First-principles data

When an N atom (bonded to 3 Si at 1.72 to 1.74 Å; 2.5 Å from the defect's centre; 3.2 Å into the amorphous Si3N4 from the interface) at an N dangling bond (backed by two Si) with Se in place of the N (charge 0; 5.6 Å into the amorphous Si3N4 from the interface) in a stack of SiO2 on Si3N4 is calculated with HSE06 (remark: one small model of the interface), the intrinsic-atomic-orbital (IAO) charge of N (ground state) is -1.17 e.